Calculated properties

The Si–W complex (Si<sub>Hf</sub>–W<sub>Hf</sub>) in monoclinic hafnium(IV) oxide (space group #14) (charge +1, spin 1/2, about C1 symmetry, nucleus: Hf with 7 O at 2.07 to 2.24 Å, 3.47 Å from the atom with the most spin) was studied in DFT-HSE06 (remark: hardly checked against measurements for such a metal; the isotropic part lacks core polarization), where its isotropic ¹⁷⁷Hf hyperfine coupling a equals 9.80 MHz and its axial ¹⁷⁷Hf hyperfine coupling b (A∥ = a + 2b) equals 0.57 MHz.
The C–Sc complex (C<sub>O</sub>–Sc<sub>Hf</sub>) in ordered Hf<sub>0.5</sub>Zr<sub>0.5</sub>O<sub>2</sub> (space group #7) (polar orthorhombic phase, Hf and Zr in alternate (001) planes, charge 0, spin 1/2, on the O site with 2 Hf and 1 Zr at a mean 2.11 Å, about C1 symmetry, nucleus: Hf with 6 O at 2.09 to 2.39 Å and 1 C at 2.23 Å, 2.23 Å from the atom with the most spin) was studied in PBEsol on HSE06 geometries (remark: this charge is never the stable one; the isotropic part lacks core polarization), where its isotropic ¹⁷⁷Hf hyperfine coupling a equals 194 MHz and its axial ¹⁷⁷Hf hyperfine coupling b (A∥ = a + 2b) equals 16.4 MHz.